DFT results

compound  symmetry  system  functional  remark  surface energy σ [J m-2]
BaPt2Al2  P4/nmm  (100) surface, 4.4 Å film  MS1  doubtful: it includes the strain energy of another functional's geometry  0.85
Ba2CuP2O8  C2/m  (001) surface, 6.6 Å film  SevenNet-0 (machine-learned potential)  not the ground state  0.30